Calculated properties

rMS-RPBEl predicts that a (110)-oriented surface of ZnAl3 (P4/mmm, No. 123) (film 8.0 angstroms in thickness) has a work function of 4.4 eV.
LDA predicts that a (100)-oriented surface of MnPt5 (Cmmm, No. 65) (film 7.7 angstroms in thickness) has a work function of 5.5 eV.
PBEsol gives a (11-20) film of Ba2AgSi (about 9 Å thick (on the ordered crystal's own axes), with Au for the outermost Ag) a work function of 2.5 eV.
r2SCAN predicts that the (110) surface of Nb4Ru5Co (C2/m) (11.9 Å film) has a work function of 4.1 eV.
HSE06 predicts that a (10-11)-oriented surface of Ta2Mo5 (R-3m, No. 166) (film 3.8 angstroms in thickness) has a work function of 4.1 eV.
r2SCAN predicts that a (010)-oriented surface of TiVS3 (P21/m, No. 11) (film 9.7 angstroms in thickness) has a work function of 5.0 eV.
SCAN+rVV10 predicts that a 2D sheet of HfZrSeTe3 (Cm, No. 8) (1L) has a work function of 4.9 eV.
AM05 gives a (11-20)-oriented surface of ZrAuGa (P63mc, No. 186) (film 4.4 angstroms in thickness) a work function of 4.3 eV.
vdW-DF-cx gives a (101)-oriented surface of Zr4TiZn5 (P4/mmm, No. 123) (film 12.7 angstroms in thickness) a work function of 3.2 eV.
LDA predicts that a (101)-oriented surface of Zr5Fe4Rh (P4/mmm, No. 123) (film 6.2 angstroms in thickness) has a work function of 3.4 eV.
vdW-DF2 gives a (11-20)-oriented surface of SrRh2Zn (R-3m, No. 166) (film 10.9 angstroms in thickness) a work function of 3.5 eV.
HISS gives a (11-20)-oriented surface of Fe2CoNi (R3m, No. 160) (film 7.4 angstroms in thickness) (remark: doubtful: the cells may differ in a second way, such as a distortion that only some of them made, so their differences needn't come from the stated change) a work function of 3.8 eV.
r2SCAN predicts that a sheet of Hf2PSe2 (R-3m) (1 layer) (remark: doubtful) has a work function of 5.2 eV.
vdW-DF2 predicts that a (100)-oriented surface of AuCu2NiSn2 (C2/m, No. 12) (film 13.0 angstroms in thickness) has a work function of 4.7 eV.
OFR2 predicts that a (001)-oriented surface of Hf2Ti2N3 (C2/m, No. 12) (film 15.2 angstroms in thickness) has a work function of 3.4 eV.
r2SCAN predicts that a (100) film of IrO2 (about 9 Å thick) has a work function of 6.5 eV.
HSE06 predicts that phosphorus substituting for sulfur in a sheet of Cu2VS4 (1 of 16 replaced) (remark: doubtful) has a work function of 6.3 eV.
HSEsol gives a 2D sheet of tantalum diselenide a work function of 5.7 eV.
r2SCAN gives a (100)-oriented surface of LaRhNiSnAs (P4/nmm, No. 129) (film 6.4 angstroms in thickness) (remark: doubtful: the cell's symmetry or starting geometry may have kept it from a lower structure) a work function of 3.9 eV.
PBEsol predicts that a (110)-oriented surface of Mg4GaSn5 (P4/mmm, No. 123) (film 4.7 angstroms in thickness) has a work function of 4.2 eV.
r2SCAN gives the (10-10) surface of FeB2 (P63/mmc) (7.2 Å film) (remark: doubtful) a work function of 4.3 eV.
r2SCAN gives the (111) surface of Mg6Ga2N (Fm-3m) (14.9 Å film) a work function of 3.9 eV.
r2SCAN gives the (11-20) surface of SnC (R-3m) (5.3 Å film) a work function of 4.0 eV.
LDA gives a (101)-oriented surface of PdNi2Al3 (P4/mmm, No. 123) (film 11.1 angstroms in thickness) a work function of 4.7 eV.
r2SCAN+rVV10 gives the (110) surface of CrTiZrN3 (I4mm) (6.5 Å film) a work function of 2.9 eV.
r2SCAN predicts that a (10-10)-oriented surface of In3PAs2 (P-3m1, No. 164) (film 13.7 angstroms in thickness) has a work function of 4.6 eV.
r2SCAN gives the (001) surface of Pd2Ni (C2/m) (11.6 Å film) a work function of 4.7 eV.
PBEsol predicts that a (100)-oriented surface of YPd5Al2 (I4/mmm, No. 139) (film 10.2 angstroms in thickness) has a work function of 4.4 eV.
r2SCAN gives a (110)-oriented surface of LaYAg2 (P4/mmm, No. 123) (film 10.3 angstroms in thickness) a work function of 3.0 eV.
r2SCAN predicts that a (010)-oriented surface of AgIn5 (Cmmm, No. 65) (film 19.6 angstroms in thickness) has a work function of 4.2 eV.
HSE06 gives a (110)-oriented surface of Fe4ZnGa (C2/m, No. 12) (film 14.0 angstroms in thickness) a work function of 3.7 eV.
HSE03+SOC gives a (001)-oriented surface of BaCa2Sn (Cmcm, No. 63) (film 13.5 angstroms in thickness) a work function of 2.4 eV.